Calculated properties

[r2SCAN] MnPtCu2 in I-4m2: enthalpy of formation = -0.34 eV/atom
[r2SCAN+U] CuMg₃₀TiO₃₂ in P4/mmm: enthalpy of formation = -2.97 eV/atom
[r2SCAN+rVV10] CaI₂·4H₂O in P2₁/c: enthalpy of formation = -1.25 eV/atom
[r2SCAN] YSbS in I4/mmm: enthalpy of formation = -1.59 eV/atom